Relaxed structures from a DFT study of an O vacancy near the interface of SiO2 on Si0.75Ge0.25(110) strained to Si

They can include metastable forms and reference structures, such as a clean host or a free molecule. Learned potentials proposed many of the starting structures, and made any amorphous part.

A periodic cell (Ge24H6O72Si128, charge -1, net moment 1 μB), relaxed in r2SCAN:
230
Lattice="10.8886 0 0 0 11.5491 0 -0.1192 0.8476 31.2664" pbc="T T T"
Si 1.5 0.323 0.619
Si 1.516 4.096 0.551
Si 7.977 6.082 0.607
Si 1.471 7.903 0.647
Si 7.933 2.166 0.66
Si 2.868 6.039 0.687
Si 2.735 9.884 0.711
Si 2.902 2.204 0.788
Si 6.686 4.144 0.837
Si 6.723 8.04 0.831
Si 8.081 9.944 0.8
Si 6.633 0.218 0.87
Si 0.005 0.307 2.503
Si 9.496 2.208 2.472
Si 0.018 4.127 2.455
Si 9.494 6.031 2.456
Ge 0.017 7.957 2.565
Si 9.54 9.93 2.618
Si 4.029 6.057 2.721
Si 3.991 9.911 2.701
Si 5.348 0.254 2.798
Si 4.049 2.189 2.799
Ge 5.405 4.133 2.814
Ge 5.403 8.002 2.787
Si 1.236 0.281 4.543
Si 8.163 2.203 4.484
Si 1.281 4.173 4.495
Si 8.2 6.056 4.497
Si 6.786 0.3 4.631
Si 2.666 6.058 4.615
Si 1.291 7.95 4.613
Ge 2.641 9.908 4.641
Ge 8.185 9.911 4.607
Ge 2.61 2.211 4.654
Si 6.857 4.141 4.667
Si 6.819 7.955 4.675
Si 10.85 0.259 6.519
Ge 9.468 2.188 6.503
Ge -0.021 4.17 6.507
Si 4.078 6.059 6.515
Si 9.49 6.104 6.47
Si 5.455 0.272 6.575
Ge 4.075 2.227 6.602
Si 5.469 4.163 6.564
Si 5.428 7.986 6.576
Si 10.86 7.992 6.555
Si 4.077 9.915 6.575
Si 9.512 9.905 6.591
Ge 8.117 6.087 8.433
Ge 1.337 0.292 8.487
Si 6.787 0.287 8.505
Si 2.7 2.244 8.545
Si 8.123 2.212 8.496
Si 1.329 4.13 8.492
Si 6.77 4.125 8.501
Ge 2.714 6.074 8.49
Si 1.333 8.024 8.486
Si 6.74 8.036 8.531
Si 2.736 9.901 8.515
Si 8.146 9.921 8.51
Si 9.485 2.216 10.429
Si -0.02 4.114 10.423
Ge 9.543 6.097 10.413
Si 0.016 8.051 10.446
Si 9.512 9.93 10.422
Si -0.039 0.3 10.458
Ge 5.407 0.294 10.464
Si 4.01 2.228 10.48
Ge 5.411 4.152 10.467
Si 4.076 6.118 10.454
Si 5.424 8.02 10.49
Si 4.031 9.896 10.48
Si 2.672 2.221 12.409
Si 8.135 2.227 12.372
Si 1.309 4.137 12.366
Si 6.778 4.129 12.421
Ge 2.67 6.101 12.376
Ge 8.129 6.091 12.399
Si 6.73 8.03 12.448
Si 1.299 8.056 12.419
Si 2.703 9.935 12.434
Ge 8.164 9.929 12.405
Si 1.335 11.842 12.386
Si 6.776 11.872 12.427
Si 4.049 2.209 14.32
Ge 9.513 2.259 14.327
Si 5.408 4.117 14.327
Si 0.006 4.192 14.316
Si 9.529 6.104 14.317
Si 5.417 11.87 14.348
Ge 4.089 6.108 14.357
Si -0.023 8.015 14.371
Si 5.404 8.085 14.407
Si 9.49 9.905 14.399
Si 4.013 9.977 14.419
Ge 0.012 11.825 14.392
Si 1.454 4.126 16.173
Ge 8.066 6.112 16.202
Si 2.773 2.2 16.285
Si 6.723 4.15 16.251
Si 2.756 6.038 16.325
Si 8.068 9.964 16.272
Si 6.737 11.876 16.292
Ge 8.176 2.266 16.359
Ge 1.332 7.994 16.38
Si 6.679 8.075 16.392
Si 2.684 9.98 16.408
Si 1.313 11.911 16.406
Si 9.516 6.007 18.048
Si 0.162 4.24 18.067
Si 4.11 2.202 18.234
Si 10.666 8.04 18.237
Si 9.402 10.037 18.174
Si 5.425 11.803 18.241
Si 5.521 4.07 18.264
Si 4.092 5.965 18.268
Si 10.787 11.934 18.344
Si 9.529 2.477 18.368
Si 5.28 7.967 18.359
Si 3.967 9.984 18.404
H 3.193 2.22 19.416
O 8.627 5.504 19.363
O 6.601 3.858 19.521
O 1.041 4.393 19.478
O 3.163 5.968 19.633
O 8.499 10.084 19.564
O 6.424 11.751 19.563
O 0.808 11.652 19.694
Si 8.214 3.963 19.76
O 6.122 7.711 19.78
O 3.061 10.272 19.777
Si 1.906 5.367 20.439
Si 0.242 7.948 20.511
Si 7.417 10.858 20.466
Si 1.72 10.667 20.604
O 1.022 6.599 20.997
O 0.985 9.295 21.044
H 9.803 7.941 21.153
O 8.602 3.85 21.33
Si 6.113 8.196 21.31
O 6.645 9.726 21.332
O 8.113 11.889 21.505
O 2.424 4.522 21.709
O 4.631 8.214 21.985
O 1.941 11.43 22.006
O 6.977 7.191 22.261
O 4.914 3.946 22.493
O 3.054 2.099 22.582
Si 3.322 3.686 22.725
Si 8.811 4.516 22.783
O 9.192 6.1 22.839
Si 7.699 0.814 22.995
O 6.545 1.938 22.971
Si 2.078 0.968 23.186
Si 8.132 7.196 23.411
Si 6.076 3.39 23.489
O 10.015 3.737 23.514
O 7.382 4.338 23.548
Si 4.475 8.324 23.594
O 8.46 8.79 23.628
O 0.691 1.642 23.677
O 9.001 1.326 23.771
O 7.09 11.111 23.78
O 3.262 9.302 23.977
H 0.455 9.559 24.138
Si 10.211 2.289 24.209
O 4.125 6.855 24.198
O 5.864 8.88 24.23
O 2.961 4.046 24.272
Si 7.284 9.648 24.39
O 2.703 11.777 24.488
O 0.846 9.899 24.945
O 5.404 3.325 24.974
O 7.872 6.736 24.963
Si 2.426 10.253 24.986
Si 3.955 3.802 25.539
Si 3.621 6.687 25.736
O 10.13 2.487 25.819
O 2.019 6.922 25.834
O 7.638 9.856 25.956
O 10.287 7.099 26.098
Si 8.815 6.421 26.249
O 9.056 4.826 26.34
O 4.049 5.231 26.301
H 6.719 12.201 26.411
O 3.356 2.671 26.511
O 2.898 10.043 26.521
O 4.375 7.842 26.563
Si 0.806 7.032 26.895
Si 9.472 3.402 26.982
Si 6.816 10.849 26.961
O 5.355 10.238 27.179
Si 4.095 9.264 27.283
O 8.107 7.012 27.577
O 8.143 2.76 27.658
O 1.413 1.316 27.764
Si 2.693 2.286 27.926
O 0.877 5.766 27.879
O 1.015 8.307 27.854
O 10.499 3.574 28.222
O 7.52 10.891 28.413
O 9.905 12.038 28.538
O 2.208 3.646 28.666
O 9.707 9.438 28.713
O 3.759 1.485 28.848
Si 0.819 4.466 28.811
O 3.864 8.874 28.838
O 7.404 4.943 28.915
Si 0.583 12.13 28.941
Si 7.465 3.345 29.012
Si 7.429 6.544 28.965
Si 0.386 9.185 29.036
O 5.937 2.848 29.092
O 5.918 7.13 29.063
O 1.149 10.617 29.095
Si 8.964 10.829 29.087
Si 4.776 7.98 29.846
Si 4.807 2.068 29.932
O 8.318 2.912 30.331
O 8.319 6.992 30.258
O 0.709 1.337 30.369
O 0.587 4.86 30.361
O 0.517 8.516 30.499
O 3.792 6.981 30.658
O 8.866 10.934 30.69
O 5.523 0.91 30.799
O 5.534 9.002 30.839
H 3.559 10.748 30.836
O 3.993 3.058 30.916
H 5.595 5.023 30.983

A periodic cell (Ge24H6O72Si128, charge -2), relaxed in r2SCAN:
230
Lattice="10.8886 0 0 0 11.5491 0 -0.1192 0.8476 31.2664" pbc="T T T"
Si 1.495 0.326 0.621
Si 1.511 4.103 0.556
Si 7.978 6.085 0.608
Si 1.469 7.909 0.648
Si 7.931 2.172 0.663
Si 2.867 6.045 0.691
Si 2.735 9.889 0.71
Si 2.898 2.209 0.791
Si 6.684 4.149 0.84
Si 6.722 8.042 0.835
Si 8.079 9.948 0.805
Si 6.631 0.223 0.872
Si 0.003 0.312 2.499
Si 9.495 2.211 2.469
Si 0.013 4.131 2.451
Si 9.492 6.036 2.457
Ge 0.015 7.963 2.563
Si 9.539 9.935 2.615
Si 4.028 6.064 2.724
Si 3.991 9.917 2.695
Si 5.346 0.26 2.797
Si 4.046 2.194 2.797
Ge 5.402 4.138 2.816
Ge 5.401 8.009 2.788
Si 1.23 0.29 4.538
Si 8.167 2.206 4.484
Si 1.275 4.183 4.495
Si 8.201 6.064 4.504
Si 6.787 0.307 4.629
Si 2.664 6.065 4.619
Si 1.285 7.952 4.615
Ge 2.636 9.914 4.636
Ge 8.185 9.915 4.607
Ge 2.606 2.219 4.652
Si 6.86 4.144 4.67
Si 6.817 7.958 4.679
Si 10.85 0.262 6.52
Ge 9.47 2.195 6.508
Ge -0.019 4.18 6.512
Si 4.078 6.062 6.514
Si 9.487 6.11 6.473
Si 5.454 0.272 6.577
Ge 4.075 2.233 6.601
Si 5.471 4.168 6.567
Si 5.426 7.989 6.576
Si 10.861 7.995 6.554
Si 4.073 9.917 6.573
Si 9.512 9.908 6.595
Ge 8.117 6.09 8.439
Ge 1.335 0.294 8.49
Si 6.785 0.289 8.508
Si 2.7 2.246 8.547
Si 8.124 2.215 8.502
Si 1.327 4.132 8.497
Si 6.77 4.129 8.503
Ge 2.712 6.077 8.492
Si 1.331 8.032 8.486
Si 6.74 8.043 8.532
Si 2.737 9.906 8.513
Si 8.148 9.926 8.513
Si 9.485 2.215 10.433
Si -0.019 4.112 10.429
Ge 9.546 6.1 10.424
Si 9.513 9.932 10.423
Si -0.036 0.303 10.46
Ge 5.408 0.297 10.466
Si 4.007 2.228 10.481
Ge 5.408 4.152 10.469
Si 4.076 6.124 10.462
Si 5.423 8.025 10.493
Si 0.018 8.054 10.452
Si 4.028 9.899 10.476
Si 2.672 2.22 12.413
Si 8.136 2.226 12.377
Si 1.311 4.139 12.37
Si 6.777 4.128 12.425
Ge 2.671 6.104 12.383
Ge 8.128 6.093 12.407
Si 1.296 8.056 12.422
Si 2.704 9.931 12.436
Ge 8.162 9.928 12.409
Si 1.336 11.841 12.39
Si 6.773 11.873 12.432
Si 6.726 8.029 12.451
Si 4.048 2.208 14.328
Ge 9.518 2.257 14.332
Si 5.409 4.116 14.331
Si 0.008 4.191 14.318
Si 9.53 6.103 14.318
Ge 4.088 6.107 14.362
Si -0.023 8.017 14.37
Si 5.402 8.087 14.409
Si 9.488 9.906 14.406
Si 4.006 9.976 14.427
Ge 0.017 11.819 14.401
Si 5.415 11.866 14.359
Si 1.453 4.124 16.176
Ge 8.07 6.112 16.208
Si 2.771 2.199 16.294
Si 6.728 4.149 16.253
Si 2.752 6.037 16.334
Si 8.067 9.962 16.278
Si 6.734 11.871 16.303
Ge 8.176 2.262 16.364
Ge 1.331 7.997 16.386
Si 6.681 8.074 16.396
Si 2.686 9.981 16.419
Si 1.313 11.909 16.417
Si 0.162 4.238 18.069
Si 9.519 6.005 18.054
Si 4.111 2.204 18.238
Si 10.669 8.037 18.245
Si 9.403 10.033 18.175
Si 5.421 11.799 18.245
Si 5.524 4.071 18.263
Si 4.091 5.965 18.271
Si 10.787 11.93 18.346
Si 9.532 2.477 18.369
Si 5.282 7.968 18.354
Si 3.962 9.982 18.41
H 3.205 2.229 19.429
O 8.634 5.504 19.377
O 6.601 3.865 19.528
O 1.042 4.395 19.483
O 3.177 5.963 19.65
O 8.502 10.085 19.571
O 6.415 11.746 19.576
O 0.802 11.648 19.706
Si 8.215 3.961 19.756
O 6.123 7.711 19.78
O 3.064 10.269 19.796
Si 1.908 5.37 20.44
Si 0.24 7.946 20.515
Si 7.417 10.855 20.468
Si 1.717 10.663 20.61
O 1.026 6.601 21.006
O 0.981 9.293 21.059
H 9.807 7.936 21.17
O 8.599 3.842 21.332
Si 6.115 8.194 21.307
O 6.653 9.722 21.343
O 8.112 11.888 21.51
O 2.418 4.523 21.716
O 4.634 8.214 21.986
O 1.934 11.427 22.016
O 6.975 7.187 22.262
O 4.911 3.943 22.496
O 3.051 2.098 22.588
Si 3.318 3.686 22.726
Si 8.809 4.512 22.78
O 9.191 6.096 22.84
Si 7.696 0.811 22.997
O 6.541 1.935 22.98
Si 2.074 0.967 23.19
Si 8.131 7.193 23.408
Si 6.074 3.389 23.491
O 10.013 3.736 23.517
O 7.381 4.335 23.549
Si 4.478 8.323 23.593
O 8.463 8.787 23.628
O 0.688 1.642 23.685
O 8.997 1.325 23.776
O 7.089 11.109 23.784
O 3.27 9.306 23.979
H 0.468 9.559 24.117
Si 10.207 2.289 24.213
O 4.123 6.855 24.198
O 5.867 8.875 24.234
O 2.96 4.048 24.274
Si 7.286 9.643 24.389
O 2.703 11.779 24.493
O 0.849 9.894 24.932
O 5.403 3.329 24.977
O 7.867 6.734 24.96
Si 2.428 10.254 24.984
Si 3.953 3.803 25.541
Si 3.616 6.688 25.734
O 10.126 2.488 25.822
O 2.014 6.923 25.827
O 7.643 9.851 25.954
O 10.282 7.1 26.092
Si 8.81 6.422 26.248
O 9.053 4.827 26.339
O 4.044 5.233 26.302
H 6.726 12.198 26.404
O 3.355 2.669 26.508
O 2.894 10.043 26.521
O 4.369 7.843 26.562
Si 0.801 7.034 26.89
Si 9.467 3.404 26.985
Si 6.819 10.847 26.956
O 5.353 10.24 27.163
Si 4.094 9.267 27.282
O 8.101 7.016 27.573
O 8.136 2.762 27.657
O 1.409 1.318 27.757
O 1.011 8.309 27.844
Si 2.69 2.285 27.924
O 0.872 5.765 27.869
O 10.495 3.577 28.224
O 7.518 10.888 28.408
O 9.902 12.039 28.535
O 2.206 3.65 28.655
O 9.706 9.44 28.709
O 3.756 1.485 28.843
Si 0.818 4.47 28.81
O 3.866 8.883 28.836
O 7.396 4.947 28.9
Si 0.581 12.132 28.938
Si 7.455 3.349 29.01
Si 7.421 6.547 28.963
Si 0.386 9.187 29.033
O 5.926 2.854 29.08
O 5.909 7.132 29.053
O 1.148 10.619 29.082
Si 8.962 10.83 29.088
Si 4.773 7.984 29.848
Si 4.802 2.072 29.931
O 8.307 2.917 30.326
O 8.311 6.996 30.251
O 0.713 1.341 30.361
O 0.591 4.869 30.355
O 0.524 8.515 30.49
O 3.785 6.987 30.653
O 8.858 10.936 30.686
O 5.525 0.918 30.793
O 5.538 9.003 30.834
H 3.547 10.752 30.823
O 3.981 3.062 30.906
H 5.598 5.027 30.981

A periodic cell (Ge24H6O72Si128, charge -2), relaxed in r2SCAN:
230
Lattice="10.8886 0 0 0 11.5491 0 -0.1192 0.8476 31.2664" pbc="T T T"
Si 1.524 4.074 0.526
Si 1.529 0.333 0.607
Si 1.469 7.904 0.622
Si 7.954 2.164 0.651
Si 2.863 6.029 0.667
Si 7.962 6.085 0.685
Si 2.739 9.881 0.702
Si 2.936 2.203 0.786
Si 6.713 8.055 0.824
Si 8.101 9.95 0.776
Si 6.649 0.22 0.862
Si 6.689 4.132 0.853
Si 0.023 4.119 2.445
Si 0.01 0.303 2.486
Si 9.498 2.202 2.472
Si 9.497 6.027 2.494
Ge 0.024 7.952 2.556
Si 9.54 9.924 2.61
Si 4.014 6.057 2.712
Si 3.984 9.912 2.7
Si 5.355 0.249 2.79
Si 4.055 2.183 2.807
Ge 5.396 4.132 2.816
Ge 5.393 8.005 2.78
Si 1.222 0.273 4.539
Si 8.151 2.197 4.476
Si 1.273 4.162 4.493
Si 8.193 6.047 4.516
Si 6.776 0.291 4.632
Si 2.656 6.052 4.608
Si 1.285 7.949 4.611
Ge 2.633 9.907 4.638
Ge 8.178 9.905 4.597
Ge 2.601 2.2 4.653
Si 6.843 4.134 4.667
Si 6.809 7.949 4.669
Si 10.829 0.25 6.508
Ge 9.441 2.175 6.498
Ge 10.85 4.153 6.506
Si 4.055 6.046 6.516
Si 9.475 6.091 6.49
Si 5.438 0.262 6.575
Ge 4.05 2.212 6.611
Si 5.448 4.148 6.561
Si 5.412 7.975 6.569
Si 10.841 7.985 6.552
Si 4.059 9.903 6.57
Si 9.487 9.894 6.585
Ge 8.096 6.065 8.448
Ge 1.307 0.272 8.481
Si 6.755 0.273 8.516
Si 8.094 2.196 8.488
Si 1.299 4.11 8.507
Si 6.739 4.107 8.502
Ge 2.682 6.056 8.486
Si 1.302 8.003 8.487
Si 6.715 8.008 8.53
Si 2.707 9.881 8.505
Si 8.112 9.904 8.502
Si 2.669 2.223 8.554
Si 9.439 2.194 10.426
Si 10.835 4.088 10.444
Ge 9.503 6.066 10.436
Si -0.026 8.028 10.443
Si 9.464 9.908 10.427
Si 10.809 11.829 10.448
Si 3.966 2.208 10.499
Ge 5.371 4.132 10.46
Si 4.026 6.09 10.451
Si 5.386 7.99 10.481
Si 3.992 9.871 10.477
Ge 5.367 11.824 10.479
Si 2.626 2.193 12.435
Si 8.085 2.205 12.365
Si 1.254 4.101 12.408
Si 6.729 4.099 12.41
Ge 2.618 6.06 12.375
Ge 8.089 6.052 12.424
Si 1.258 8.024 12.42
Si 6.694 7.99 12.438
Si 2.653 9.914 12.417
Ge 8.108 9.909 12.403
Si 1.281 11.819 12.379
Si 6.721 11.852 12.453
Ge 9.404 2.248 14.349
Si 5.37 4.07 14.319
Si 3.983 2.19 14.366
Si -0.043 4.142 14.381
Ge 4.02 6.046 14.366
Si 9.476 6.059 14.363
Si 5.351 8.019 14.376
Si 10.8 7.978 14.362
Si 3.983 9.924 14.377
Si 9.444 9.885 14.381
Si 5.36 11.843 14.391
Ge 10.821 11.844 14.359
Si 6.698 4.073 16.23
Ge 7.999 6.053 16.242
Si 7.998 9.894 16.232
Si 1.3 4.101 16.341
Si 2.66 6.004 16.324
Si 2.558 9.973 16.269
Si 6.712 11.841 16.328
Si 1.293 11.905 16.324
Si 2.745 2.223 16.371
Ge 1.252 7.955 16.36
Si 6.595 8.015 16.365
Ge 8.173 2.201 16.463
Si 9.402 9.953 18.078
Si 10.784 4.055 18.249
Si 5.513 4.186 18.239
Si 9.327 5.918 18.197
Si 10.587 7.92 18.215
Si 3.793 10.044 18.232
Si 10.754 11.873 18.189
Si 4.188 2.222 18.314
Si 4.019 6.009 18.251
Si 5.089 8.106 18.28
Si 5.398 11.733 18.297
Si 9.366 2.186 18.567
O 6.688 4.317 19.4
H 3.249 2.247 19.479
O 8.534 10.077 19.463
O 0.895 4.311 19.565
O 3.037 5.893 19.568
O 2.945 10.249 19.647
O 0.719 11.61 19.592
O 5.716 8.512 19.702
O 6.266 11.431 19.662
Si 7.799 5.408 19.93
Si 1.813 5.313 20.438
O 7.005 6.692 20.434
Si 0.2 7.921 20.492
Si 1.637 10.659 20.514
Si 7.438 10.657 20.485
O 0.972 6.575 21.006
O 0.929 9.285 21.003
O 8.655 4.688 21.134
H 9.751 7.904 21.117
Si 6.274 7.979 21.234
O 8.094 11.812 21.431
O 7.055 9.44 21.474
O 2.397 4.495 21.703
O 4.75 8.151 21.941
O 1.889 11.475 21.889
O 4.922 3.99 22.419
O 3.115 2.078 22.571
Si 3.344 3.677 22.686
Si 8.845 4.798 22.73
O 6.825 7.236 22.734
O 6.617 2.039 22.785
Si 7.714 0.86 22.87
Si 2.07 0.966 23.104
O 9.252 6.316 23.162
O 10.006 3.8 23.264
Si 6.134 3.458 23.37
O 7.43 4.411 23.451
Si 4.568 8.324 23.525
O 9.039 1.379 23.617
O 0.723 1.733 23.596
Si 8.084 7.333 23.684
O 3.239 9.218 23.845
O 7.054 11.267 23.773
O 8.452 8.921 23.871
Si 10.209 2.388 24.035
O 3.015 4.044 24.244
O 4.24 6.874 24.22
H 0.392 9.506 24.219
O 5.765 9.105 24.33
Si 7.212 9.822 24.437
O 2.641 11.703 24.391
O 5.482 3.338 24.873
Si 2.457 10.162 24.89
O 0.885 9.775 24.997
O 7.823 6.856 25.229
Si 4.045 3.802 25.475
O 10.103 2.607 25.658
Si 3.738 6.69 25.739
O 2.133 6.937 25.887
O 7.552 10.108 26.006
O 10.369 7.126 26.129
O 4.136 5.21 26.276
O 9.09 4.896 26.399
Si 8.889 6.495 26.369
O 3.012 9.99 26.419
O 3.469 2.658 26.464
H 6.429 0.798 26.574
O 4.504 7.806 26.616
Si 9.52 3.438 26.915
Si 0.894 7.068 26.908
Si 6.719 10.999 27.064
Si 4.135 9.225 27.293
O 5.366 10.229 27.433
O 8.215 2.788 27.65
O 1.492 1.333 27.733
O 8.297 7.073 27.76
Si 2.778 2.303 27.868
O 0.939 5.819 27.926
O 1.054 8.355 27.863
O 10.604 3.557 28.121
O 7.546 11.091 28.458
O 9.968 12.117 28.544
O 2.293 3.669 28.604
O 9.723 9.529 28.684
O 3.822 1.506 28.822
Si 0.888 4.462 28.762
O 3.818 8.784 28.839
Si 0.651 12.176 28.917
Si 7.534 3.357 29.005
O 7.461 4.955 28.954
Si 7.503 6.555 29.05
Si 0.396 9.238 29.017
O 6.005 2.857 29.11
O 5.984 7.13 29.12
O 1.186 10.655 29.098
Si 9 10.926 29.078
Si 4.785 7.956 29.845
Si 4.851 2.083 29.919
O 0.787 1.386 30.347
O 8.373 2.915 30.337
O 0.623 4.787 30.331
O 8.366 6.974 30.369
O 0.491 8.564 30.488
O 3.834 6.939 30.683
O 8.919 10.976 30.696
O 5.535 0.914 30.799
O 5.512 9.006 30.844
H 3.575 10.747 30.837
O 4.023 3.061 30.912
H 5.615 5.027 30.988

A periodic cell (Ge24H6O72Si128, charge -1, net moment 1 μB), relaxed in r2SCAN:
230
Lattice="10.8886 0 0 0 11.5491 0 -0.1192 0.8476 31.2664" pbc="T T T"
Si 1.525 4.075 0.525
Si 1.528 0.334 0.603
Si 1.468 7.905 0.621
Si 7.951 2.166 0.65
Si 2.861 6.031 0.664
Si 7.961 6.085 0.682
Si 2.738 9.882 0.7
Si 2.934 2.204 0.784
Si 6.714 8.056 0.822
Si 8.101 9.951 0.774
Si 6.649 0.22 0.863
Si 6.686 4.133 0.85
Si 0.021 4.12 2.443
Si 0.008 0.305 2.484
Si 9.497 2.203 2.472
Si 9.496 6.027 2.492
Ge 0.021 7.953 2.555
Si 9.54 9.925 2.609
Si 4.013 6.058 2.71
Si 3.983 9.913 2.697
Si 5.353 0.249 2.79
Si 4.053 2.184 2.806
Ge 5.393 4.133 2.814
Ge 5.391 8.006 2.778
Si 1.22 0.274 4.535
Si 8.147 2.199 4.475
Si 1.271 4.163 4.49
Si 8.19 6.048 4.512
Si 6.774 0.291 4.631
Ge 2.598 2.201 4.65
Si 2.653 6.053 4.605
Si 1.283 7.95 4.608
Ge 2.629 9.908 4.634
Ge 8.174 9.905 4.593
Si 6.84 4.136 4.664
Si 6.807 7.95 4.666
Si 10.825 0.25 6.503
Ge 9.44 2.176 6.495
Ge 10.847 4.154 6.501
Si 4.052 6.047 6.512
Si 9.473 6.092 6.486
Si 10.838 7.986 6.549
Si 5.433 0.263 6.571
Ge 4.046 2.212 6.606
Si 5.443 4.149 6.555
Si 5.408 7.976 6.564
Si 4.055 9.904 6.566
Si 9.484 9.895 6.58
Ge 8.091 6.066 8.441
Ge 1.304 0.273 8.474
Si 6.751 0.273 8.51
Si 2.665 2.224 8.549
Si 8.089 2.196 8.482
Si 1.296 4.111 8.502
Si 6.736 4.108 8.494
Ge 2.677 6.057 8.481
Si 1.298 8.004 8.482
Si 6.71 8.009 8.524
Si 2.702 9.882 8.5
Si 8.107 9.904 8.496
Si 9.437 2.194 10.419
Ge 5.365 4.132 10.449
Si 10.83 4.089 10.438
Si 4.022 6.09 10.444
Ge 9.497 6.067 10.426
Si -0.032 8.027 10.436
Si 9.459 9.908 10.42
Si 10.804 11.827 10.439
Si 3.962 2.208 10.494
Si 5.381 7.991 10.475
Si 3.988 9.872 10.471
Ge 5.362 11.824 10.472
Si 2.622 2.193 12.43
Si 8.072 2.207 12.351
Si 1.252 4.101 12.398
Si 6.72 4.104 12.399
Ge 2.61 6.062 12.367
Ge 8.084 6.054 12.415
Si 1.251 8.024 12.413
Si 6.687 7.991 12.432
Si 2.647 9.911 12.41
Ge 8.102 9.908 12.395
Si 1.279 11.819 12.367
Si 6.713 11.849 12.447
Ge 9.424 2.247 14.313
Si 5.354 4.078 14.301
Ge 10.819 11.829 14.348
Si 3.974 2.192 14.364
Si -0.044 4.155 14.373
Ge 4.009 6.052 14.357
Si 9.468 6.064 14.354
Si 5.346 8.02 14.371
Si 10.801 7.975 14.359
Si 3.97 9.922 14.371
Si 9.438 9.876 14.373
Si 5.345 11.84 14.38
Si 6.664 4.107 16.219
Ge 8.002 6.061 16.237
Si 7.997 9.887 16.225
Si 1.316 4.114 16.32
Si 2.683 6.015 16.34
Si 2.562 9.96 16.279
Si 6.679 11.809 16.325
Si 1.305 11.905 16.3
Si 2.746 2.227 16.378
Ge 8.091 2.2 16.359
Ge 1.248 7.949 16.363
Si 6.587 8.015 16.362
Si 9.38 9.918 18.086
Si 9.564 2.202 18.245
Si -0.062 4.18 18.246
Si 5.516 4.169 18.249
Si 9.293 5.959 18.221
Si 10.604 7.92 18.238
Si 3.787 10.029 18.249
Si 10.799 11.772 18.186
Si 4.179 2.216 18.325
Si 4.04 6.012 18.28
Si 5.11 8.107 18.291
Si 5.383 11.725 18.307
O 6.743 4.24 19.367
H 3.242 2.247 19.49
O 8.536 10.087 19.47
O 0.909 4.346 19.575
O 3.049 5.916 19.588
O 0.724 11.592 19.605
O 5.759 8.538 19.695
O 2.938 10.224 19.662
O 6.277 11.446 19.656
Si 7.775 5.387 19.948
O 6.897 6.623 20.42
Si 1.836 5.333 20.471
Si 0.199 7.923 20.522
Si 1.647 10.649 20.546
Si 7.434 10.659 20.496
O 0.981 6.585 21.034
O 0.917 9.289 21.035
O 8.658 4.681 21.135
H 9.74 7.896 21.123
Si 6.277 7.971 21.241
O 8.096 11.833 21.414
O 7.064 9.437 21.478
O 2.412 4.495 21.714
O 4.76 8.141 21.941
O 1.9 11.484 21.897
O 4.937 3.99 22.424
O 3.127 2.08 22.57
Si 3.361 3.676 22.702
Si 8.856 4.796 22.739
O 6.87 7.233 22.706
O 6.636 2.047 22.791
Si 7.726 0.861 22.872
Si 2.085 0.973 23.121
O 9.275 6.313 23.155
O 10.012 3.788 23.255
Si 6.145 3.461 23.384
O 7.439 4.42 23.454
Si 4.569 8.324 23.527
O 9.06 1.364 23.61
O 0.737 1.738 23.602
Si 8.11 7.336 23.683
O 3.249 9.229 23.837
O 7.061 11.256 23.751
O 8.471 8.924 23.866
Si 10.219 2.383 24.044
O 4.24 6.875 24.218
H 0.403 9.497 24.206
O 3.027 4.041 24.253
O 5.784 9.09 24.314
Si 7.225 9.819 24.435
O 2.659 11.708 24.399
O 5.492 3.34 24.882
Si 2.463 10.164 24.892
O 0.889 9.787 24.98
O 7.838 6.854 25.219
Si 4.055 3.803 25.491
O 10.102 2.605 25.66
Si 3.744 6.694 25.742
O 2.138 6.94 25.888
O 7.558 10.115 25.999
O 10.375 7.125 26.129
O 4.147 5.216 26.28
O 9.093 4.893 26.393
Si 8.896 6.493 26.371
O 3.009 9.985 26.419
O 3.477 2.658 26.473
H 6.445 0.807 26.568
O 4.513 7.814 26.608
Si 9.52 3.437 26.92
Si 0.899 7.067 26.911
Si 6.725 11.006 27.06
Si 4.141 9.229 27.292
O 5.365 10.242 27.414
O 1.492 1.332 27.731
O 8.214 2.788 27.65
O 8.294 7.071 27.755
Si 2.779 2.3 27.875
O 0.944 5.815 27.924
O 1.057 8.354 27.866
O 10.605 3.556 28.123
O 7.546 11.086 28.456
O 9.967 12.116 28.542
O 2.294 3.666 28.61
O 9.724 9.527 28.683
O 3.82 1.501 28.829
Si 0.89 4.46 28.764
O 3.826 8.789 28.836
Si 0.65 12.175 28.915
Si 7.532 3.356 29.006
O 7.459 4.955 28.952
Si 7.502 6.554 29.048
Si 0.396 9.238 29.018
O 6.005 2.853 29.11
O 5.984 7.132 29.119
O 1.186 10.655 29.099
Si 9 10.924 29.077
Si 4.787 7.958 29.845
Si 4.851 2.08 29.922
O 0.785 1.387 30.345
O 8.373 2.917 30.339
O 0.622 4.789 30.332
O 8.366 6.973 30.368
O 0.489 8.565 30.489
O 3.832 6.944 30.681
O 8.919 10.976 30.695
O 5.535 0.911 30.802
O 5.512 9.007 30.845
H 3.577 10.746 30.838
O 4.026 3.06 30.916
H 5.61 5.03 30.987
